Calculations on an In atom (bonded to 5 O; 3.67 Å from the defect) at interstitial H (charge -1; as H on metal; nearest metals Ga at 1.6 Å, Ga at 1.8 Å, Ga at 2.6 Å, Zn at 2.7 Å and Zn at 3.4 Å) in low-density a-InGaZnO4 (ρ = 5.24 g/cm³) with r2SCAN (remark: such values missed their lab check, which had only other elements; a learned potential made the glass; usually not the lowest form at this charge) yield an indium-115 quadrupolar coupling C_Q of -292 MHz and an asymmetry ηQ of the quadrupole coupling tensor of 0.09.

Calculations on an In atom (with a share of the trapped electrons; neighbours O at 2.12, 2.13, 2.14 and 2.34 Å; nearest metal In at 3.00 Å; 1.79 Å from the defect) at an O vacancy (charge 0; the missing O was bonded to 3 In; nearest metals In at 1.8 Å, In at 2.2 Å, In at 2.3 Å, In at 2.8 Å and Ga at 3.8 Å) in non-crystalline In-Ga oxide of metal composition In:Ga = 3:1 with LAK on r2SCAN geometries (remark: such values missed their lab check, which had only other elements; a learned potential made the glass) yield an indium-115 quadrupolar coupling C_Q of 235 MHz and an asymmetry ηQ of the quadrupole coupling tensor of 0.55.

Calculations on an In atom (bonded to 5 O; to 6 O without the defect; 2.61 Å from the defect) at an O vacancy holding two H (charge 0; as two H on metals; the missing O was bonded to 3 In and 1 Zn; nearest metals In at 1.9 Å, In at 2.5 Å, In at 2.5 Å, Zn at 2.6 Å and In at 3.6 Å) in amorphous mixed oxide of indium, gallium and zinc in the atomic proportions 5:1:3 with r2SCAN (remark: such values missed their lab check, which had only other elements; a learned potential made the glass) yield an indium-115 quadrupolar coupling C_Q of -273 MHz and an asymmetry ηQ of the quadrupole coupling tensor of 0.63.

Calculations on an In atom (bonded to 6 O; 3.91 Å from the defect) at an O vacancy holding one H (charge -1; as H on metal; the missing O was bonded to 4 In; nearest metals In at 1.7 Å, In at 1.9 Å, In at 2.2 Å, In at 3.1 Å and In at 3.7 Å) in amorphous mixed oxide of indium, gallium and zinc in the atomic proportions 10:1:1 with HSE06 on r2SCAN geometries (remark: such values missed their lab check, which had only other elements; a learned potential made the glass; it may ionize in a larger cell; metals trap two of the electrons, and in HSE06 such forms are almost never as stable as charge +1) yield an indium-115 quadrupolar coupling C_Q of 182 MHz.

With HSE06 on r2SCAN geometries, we obtain for an In atom (bonded to 6 O at 2.19 to 2.32 Å) in amorphous In2O3 (a-In2O3) (sample 4, generated by quenching, no defect introduced) (remark: such values missed their lab check, which had only other elements; a learned potential made the glass) an indium-115 quadrupolar coupling C_Q of 102 MHz.